DFT-LDA run on NbPt in No. 10 finished: formation energy = -0.70 eV/atom
rev-vdW-DF2 run on L10 PtPd in No. 123 finished: formation energy = -0.03 eV/atom
r2SCAN+SOC run on LaSc₂Cu in No. 99 finished: formation energy = -0.03 eV/atom
PET-MAD-S 1.6 (machine-learned potential) run on HfPdCu in No. 107 finished: formation energy = -0.50 eV/atom
mBEEF run on ordered Mg₀.₁₂₅Cd₀.₈₇₅S₀.₁₂₅Se₀.₈₇₅ in No. 156 finished: formation energy = -0.78 eV/atom
DFT-LDA run on ScAsO3 in R3m finished: formation energy = -2.63 eV/atom
SG4 run on α-Ta₂C finished: formation energy = -0.67 eV/atom [experiment: formation enthalpy -202.92 kJ/mol (298 K)]
HSE06+D3(BJ) run on ordered HfTe₀.₅Se₂.₅ in No. 6 finished: formation energy = -1.14 eV/atom
r2SCAN meta-GGA run on K₆B₂Sb₃As in No. 1 finished: formation energy = -0.37 eV/atom
r2SCAN meta-GGA run on In₃AlAs₃N in No. 160 finished: formation energy = -0.30 eV/atom
PET-OMat-S (machine-learned potential) run on K₂CaCdP₂ in No. 115 finished: formation energy = -0.63 eV/atom
PET-OMAD-S (machine-learned potential) run on ScZrZn₂ in No. 38 finished: formation energy = -0.28 eV/atom